Simulation summary

MACE-MPA-0 (machine-learned potential) predicts that Pd9Ca2Sr in R-3m has an elastic constant C44 of 35.50 GPa, a Poisson's ratio ν_H in the Hill approximation of 0.319, a polycrystalline P-wave velocity of 4.169 km/s, a transverse sound velocity v_t of the polycrystalline aggregate of 2.151 km/s and a θ_D^el of 267.4 K.

SevenNet-l3i5 (machine-learned potential) gives Ag3Rh3Ru2 in Pmm2 a bulk modulus K of 161 GPa.

hybrid DFT (HSE06) gives Ga5In2P6Sb in R3m (+1.5% isotropic strain within the (0001) plane) a computed min. direct gap of 0.700 eV, an E_strain of 4.945 meV per atom and an average of the two in-plane principal stresses (tension taken as positive) of 2.421 GPa.

EAM (force field) gives Pd7Ta in I4/mmm (+3% isotropic strain within the (110) plane) an E_strain of 18.17 meV per atom and an average of the two in-plane principal stresses (tension taken as positive) of 6.173 GPa.

v2-sregTM predicts that Ni2PdPtFe2 in P4/mmm has a computed bandgap of 0.00 eV.

LAK predicts that TaFeSr2O6 in P4/mmm (remark: doubtful: it includes the strain energy of another functional's geometry) has a formation energy per atom of -3.00 eV/atom.

r2SCAN+D3(BJ) predicts that C2H12F6N6Ti in C2/m has a frequency of the lowest Γ-point optical mode (negative values denote imaginary frequencies) of 48.10 cm⁻¹.

DFT (PBEsol) gives CaMg5Se6 in C2/m a CBM effective mass of 0.34 m_e.

DFT (r2SCAN) predicts that Hg2MgSTe2 in Cm has a hole effective mass (harmonic mean over directions) of 0.147 m_e.

r2SCANh gives CuPtPS2 in Cmc2_1 a computed bandgap of 0.64 eV.

GW (G0W0@r2SCAN) predicts that a sheet of GeSb2Se4 has a computed min. direct gap of 0.808 eV.

DFT (r2SCAN) predicts that Cr2Mo3 in P4/mmm (uniaxially strained by -1.2% along [001]) has an average strain perpendicular to the loading direction of 0.307 %.

MS-PBEl gives Y4La in R-3m a computed bandgap of 0.00 eV.

MACE-MPA-0 (machine-learned potential) predicts that KNa2PO4 in I-42m has a bulk modulus K of 44 GPa.

HSE06+D3 predicts that C12H8N2O4 in P-1 (at 2 GPa) has a CBM effective mass of 0.88 m_e.

Experiment gives Cu2SrO2 (I41/amd) a band gap of 3.3 eV (tetragonal, direct). evGW@r2SCAN gives Cu2SrO2 in I4_1/amd a computed bandgap of 3.27 eV.

DFT (PBEsol) predicts that BiInRb2I6 in R3 has a frequency of the lowest Γ-point optical mode (negative values denote imaginary frequencies) of 24.11 cm⁻¹.

DFT-LDA gives IrAl2 in I4_1/amd a computed bandgap of 0.00 eV.

QSGW predicts that WHfAg2O6 in Fm-3m has a computed min. direct gap of 3.683 eV.

hybrid DFT (HSE06) gives RbSc5Te8 in C2/m (+1% uniaxial strain along [100]) a computed bandgap of 1.11 eV.

DFT (r2SCAN) gives W3VO8 in Imm2 a crystal density of 9.314 g cm⁻³ and a mean nearest-neighbor separation of 1.952 Å.

hybrid DFT (HSE06) gives ordered BaHf0.5Zr0.5F6 in C222 a longest Zr–neighbour distance in the first coordination sphere of 2.235 Å.

SevenNet-0 (machine-learned potential) predicts that Zr2HfC2 in Immm has a bulk modulus K of 161 GPa.

N12 gives AlGa3BN5 in R3m a hole effective mass (harmonic mean over directions) of 0.611 m_e.